Simulation summary

* InNi₉Ge₂ [P4/mmm, tetragonal]: r²SCAN reflectance (450 nm) 58 %, reflectance (550 nm) 68 %, reflectance (633 nm) 70 %, reflectance (650 nm) 70 %